DFT results

| crystal | space group | method | electron-phonon coupling strength | partial λ of the lowest three phonon branches relative to λ_tot [%] | superconducting Tc [K] | anisotropic superconducting transition temperature [K] | superconducting transition temperature from the McMillan formula [K] | Tc (Allen-Dynes) [K] |
|---|---|---|---|---|---|---|---|---|
| Sn2Pd4YLa | P-6m2 | DFT-r2SCAN | 0.44 | 37 | 0.35 | 0.33 | 0.40 | 0.40 |
| tetragonal GeP | I4mm | DFT-r2SCAN | 0.36 | 46 | 0.16 | 0.23 | 0.18 | 0.19 |